Within r²SCAN+rVV10, a surface O atom (bonded to H and Si, and to Al of the adsorbate; donating an H bond to O; 0.1 Å below the adsorbate-free surface's top heavy atom) beside intact adsorbed AlMe2Cl on non-crystalline SiO2 carrying 4.1 OH per nm² of surface (surface concentration Γ = 0.69 nm⁻²) (remark: one small patch, and a learned potential made the glass; the surface is metastable, as it has a lower form) is found to have a r(O-H) of 1.02 angstrom, a r(O-Si) of 1.64 angstrom, a distance from surface O to the bonded Al atom of the adsorbate of 1.93 angstrom and a r(H···O) as hydrogen-bond donor of 1.50 angstrom.